Computed values

Calculations on substitutional Li in a sheet of C (x_Li = 1.39%) with DFT-PBE (remark: doubtful: the moment doesn't fit the electron count, so bands are partly filled on this k-mesh) yield a net spin magnetisation per cell of 2 Bohr magnetons and a maximum local spin moment of 0.205 Bohr magnetons.